C8H11N5O3 (P-1) was studied in r²SCAN+rVV10, where its volume equals 8.5 Å³/atom.
Within r2SCAN meta-GGA, Mg5Zn24 (I-43m) is found to have a states at the Fermi level per eV per atom of its element (Zn 3d) of 0.007.